Calculated properties

Compound & Symmetry & Functional & Result \\
\hline
ZrTaAs & Pnma & r²SCAN & average imaginary part of the interband relative permittivity (800–2500 nm) 37 \\
BaAcTcN4 & P21/m & r2SCAN shifted to the HSE06 gap & refractive index in the long-wavelength limit 2.42; electronic contribution to the dielectric constant 5.85; real part of the complex refractive index at 589 nm 2.57; Δn(λ → ∞) 0.102; refractive-index anisotropy at 589 nm 0.120; constringence 11 \\
Pa$_3$IBr$_7$ & P3m1, No. 156 & r2SCAN+rVV10 & size of the spin moment per protactinium atom with spin-orbit interaction included 1.10 Bohr magnetons; total spin magnetization with SOC 4.86 μB per formula unit \\
SrCaBi & P4/nmm, No. 129 & r2SCAN+rVV10 & ⟨q$_{Bader}$⟩(Sr) 1.29 e; ⟨q$_{Bader}$⟩(Ca) 1.18 e; ⟨q$_{Bader}$⟩(Bi) -2.22 e \\